Computed values

DFT (LDA) gives a (100) surface slab of Cu2Sb (about 8 Å thick, with Mn for the outermost Cu) a work function of 4.5 eV. DFT (PBE) predicts that a (100) film of MoSi2 (about 8 Å thick, with V for the outermost Mo) has a work function of 4.6 eV. PBE+rVV10L gives a freestanding sheet of ReSTe (space group No. 186) (2 layers) (remark: doubtful) a work function of 3.9 eV. DFT (PBEsol) gives the (010) surface of InGa2As3 (space group No. 44) (6.2 Å film) an ionization energy of 4.9 eV. DFT (PBE) gives a (110) film of CdTe (about 9 Å thick, with S for the outermost Te) an ionization energy of 5.4 eV. DFT (PBEsol) predicts that the (11-20) surface of Cd2STe (space group P3m1) (6.5 Å film) (remark: doubtful: it includes the strain energy of another functional's geometry) has a surface energy of 0.3 J/m2. DFT (LDA) predicts that LiBC (space group No. 194) (remark: doubtful: it includes the strain energy of another functional's geometry) has an energy of formation of -0.4 eV/atom. r²SCAN+D3(BJ) gives a freestanding sheet of WS3 (space group No. 130) (1 layer) a cleavage energy of 0.4 J/m2.